Compound  Symmetry  Theory  Result
Mn$_{2}$CoAl$_{3}$ intermetallic  P4/mmm  PBEsol+DMFT  largest screened d-shell local moment in the paramagnetic phase 2.495 Bohr magnetons; maximum equal-time d-shell moment 2.923 Bohr magnetons
BaScNi2Si2  P4mm  PBEsol+DMFT  largest screened d-shell local moment in the paramagnetic phase 0.063 Bohr magnetons; maximum equal-time d-shell moment 0.978 Bohr magnetons; quasiparticle mass renormalization 1.105